First-principles data

[DFT (PBEsol)] Ir1 La1 Ni2 (space group R3m), iridium-site silver, 1 out of 8: electronic DOS in a window of about ±0.4 eV centered on the Fermi energy = 0.879 states/eV per atom